Computed values

DD-RSH-CAM with spin-orbit coupling run on HP-Bi2O3 finished: calculated DD-RSH-CAM Eg(min. direct) − Eg(fundamental) = 0.00 eV
DD-RSH-CAM with spin-orbit coupling run on Y2ZrO5 (space group C2/c) finished: calculated DD-RSH-CAM Eg(min. direct) − Eg(fundamental) = 0.00 eV
DD-RSH-CAM with spin-orbit coupling run on MgGaAlO4 (space group P4122) finished: calculated DD-RSH-CAM Eg(min. direct) − Eg(fundamental) = 0.00 eV
DD-RSH-CAM with spin-orbit coupling run on Ba2MgO3 (space group #15) finished: calculated DD-RSH-CAM Eg(min. direct) − Eg(fundamental) = 0.00 eV